a film of YPt2(110) [Fd-3m] on AlSb(110) [F-43m] was studied in r2SCAN+rVV10 (remark: this method failed a lab check: work of separation), where its work of separation W_sep equals 2.19 J m-2.
Within r2SCAN+rVV10, a film of YMg(100) [Pm-3m] on RuP2(101) [Pnnm] (remark: this method failed a lab check: work of separation) is found to have a work of separation W_sep of 3.51 J m-2.